First-principles data

Calculations on an H atom (neighbours In at 1.91 Å (which has 5 O), In at 2.02 Å (5 O), Zn at 2.18 Å (4 O); nearest O at 2.42 and 2.54 Å) at interstitial H (charge -1; as H on metal; nearest metals In at 1.9 Å, In at 2.0 Å, Zn at 2.2 Å, Ga at 3.2 Å and Zn at 3.3 Å) in InGaZnO4 (amorphous, low density, 5.53 g/cm³) with r2SCAN (remark: such values missed their lab check, which had only other elements; a learned potential made the glass; usually not the lowest form at this charge; the sign means little, as η is near 1) yield a quadrupole coupling C_Q of ²H of 0.033 MHz and a field-gradient asymmetry η of 0.90.

With r2SCAN, we obtain for an H atom (of a hydroxyl; nearest O at 0.975 and 2.14 Å; its O has Ga at 1.90 Å (which has 4 O), Zn at 2.00 Å (4 O)) at an O vacancy holding two H (charge +2; as one H on metal and a hydroxyl; the missing O was bonded to 2 Ga and 1 Zn; nearest metals Ga at 1.9 Å, Ga at 2.0 Å, Zn at 2.9 Å, Ga at 3.3 Å and Ga at 3.3 Å) in amorphous 1:3:2 indium-gallium-zinc oxide (remark: such values missed their lab check, which had only other elements; a learned potential made the glass) a quadrupole coupling C_Q of ²H of 0.267 MHz and a field-gradient asymmetry η of 0.07.